Calculated properties

Q: What does GW (G0W0@PBE) give for HfSi2C3 [Cmc21]?
A: The theoretical smallest direct gap is 0.517 eV.

Task: estimate the rev-vdW-DF2 result for CrSBr (chromium sulfur bromide) [Pmmn] (under 6 GPa pressure).
Answer: volume 19.1 Å³/atom

Q: What does PBE give for RuCo2NiSi8 [R3m] (+2% biaxial strain in the (10-10) plane, other dimensions held)?
A: The theoretical band gap is 0.00 eV.

Task: estimate the PBE result for TiTa [Cmmm] (-0.5% biaxial strain in the (010) plane).
Answer: density of states at the Fermi level 1.861 states/eV per atom, mean Fermi velocity 3.409 10⁵ m/s, energy relative to the unstrained cell 0.625 meV/atom and mean in-plane stress, positive in tension -0.974 GPa